According to LDA, ordered Cd0.5Zn0.5SnO3 (R3) (-1.5% strain along the [11-20] axis, no transverse cell relaxation) has a strain energy of 2.553 meV per atom and a longitudinal stress in uniaxial tension (+) or compression (−) of -4.639 GPa. According to PET-MAD-S 1.6 (machine-learned potential), In4AsN3 (P-43m) (+0.75% uniaxial strain along [111]) has a strain energy of 0.484 meV per atom and a longitudinal stress in uniaxial tension (+) or compression (−) of 1.110 GPa. At the PBEsol level, Ga3V3N8 (P-6) (-2% biaxial strain in the (0001) plane) shows a strain energy of 8.945 meV per atom and a mean in-plane stress (negative in compression) of -5.364 GPa. According to GFN1-xTB (tight binding), Co2NiSi6 (I4/mmm) (uniaxial strain ∥ [110]: -2%) has a strain energy of 0.589 meV per atom and a longitudinal stress in uniaxial tension (+) or compression (−) of -1.096 GPa. According to PET-OMAD-S (machine-learned potential), Ti6AlSiC4 (P-6m2) (+3% biaxial strain in the (0001) plane) has a strain energy of 23.36 meV per atom and a mean in-plane stress (negative in compression) of 9.875 GPa. At the PBE level, Pb3Se2Te (C2/c) (-0.8% isotropic strain within the (100) plane) shows a strain energy of 0.825 meV per atom and a mean in-plane stress (negative in compression) of -0.511 GPa. According to PBE, PbSc2B2O7 (R32) (uniaxial strain ∥ [0001]: -2%) has a strain energy of 1.443 meV per atom and a longitudinal stress in uniaxial tension (+) or compression (−) of -1.283 GPa. According to PET-OMat-S (machine-learned potential), Ti2IrCo2Al (Amm2) (-0.75% isotropic strain within the (100) plane) has a strain energy of 1.092 meV per atom and a mean in-plane stress (negative in compression) of -1.739 GPa. At the PET-OMat-S (machine-learned potential) level, HfTiN (Cmmm) (-3% biaxial strain in the (010) plane, other dimensions held) shows a strain energy of 39.26 meV per atom and a mean in-plane stress (negative in compression) of -16.10 GPa. According to PBE, rocksalt PbTe (uniaxial strain ∥ [111]: +0.75%) has a strain energy of 0.231 meV per atom and a longitudinal stress in uniaxial tension (+) or compression (−) of 0.285 GPa. According to LDA, CoNiSi4 (C2/m) (+3% isotropic strain within the (001) plane) has a strain energy of 18.73 meV per atom and a mean in-plane stress (negative in compression) of 7.945 GPa. According to MACE-MPA-0 (machine-learned potential), IrCo (R-3m) (uniaxial strain ∥ [0001]: +2.4%) has a strain energy of 9.003 meV per atom and a longitudinal stress in uniaxial tension (+) or compression (−) of 9.029 GPa.